Calculated properties

compound & space group & theory & remark & mean atomic volume [Å^3/atom] \\
\hline
MoCo & #123 & BEEF-vdW & - & 13.0 \\
BaCuGa & #129 & DFT (PBEsol) & doubtful & 25.7 \\